First-principles data

We ran DFT (r2SCAN) on Ac4Be3O9 in R3 and found that its modulus of rigidity is 53 GPa and its Young modulus is 139 GPa.
We ran DFT (r2SCAN) on B₁₁C₁₂N₉ in P6̄m2 and found that its modulus of rigidity is 92 GPa and its Young modulus is 223 GPa.
We ran DFT (r2SCAN) on In4Sn3O12 in P-1 and found that its modulus of rigidity is 69 GPa and its Young modulus is 185 GPa.
We ran DFT (r2SCAN) on AcBaSiO₃N in Pnma and found that its modulus of rigidity is 43 GPa.
We ran DFT (r2SCAN) on IrLiSi₂O₆ in C2/c and found that its modulus of rigidity is 71 GPa and its Young modulus is 183 GPa.
We ran r²SCAN+rVV10 on TlNb3O6 in R-3 and found that its modulus of rigidity is 41 GPa and its Young modulus is 107 GPa.
When V₆O₇ in R3̄ is calculated with DFT (r2SCAN), the modulus of rigidity is 95 GPa and the Young modulus is 242 GPa.
When Sc6V24C25 in Cm is calculated with DFT (r2SCAN), the modulus of rigidity is 161 GPa and the Young modulus is 389 GPa.
We ran r²SCAN+D4 on 2H-SnS₂ and found that its modulus of rigidity is 22 GPa and its Young modulus is 53 GPa.
When Fe3C-type Pt₃Si is calculated with DFT (PBEsol), the modulus of rigidity is 51 GPa and the Young modulus is 142 GPa.
We ran DFT (r2SCAN) on ZrPtCe₆O₁₅ in Fmmm and found that its modulus of rigidity is 74 GPa and its Young modulus is 196 GPa.
When AlGaCaSi in P3̄m1 is calculated with DFT (PBEsol), the modulus of rigidity is 35 GPa and the Young modulus is 88 GPa.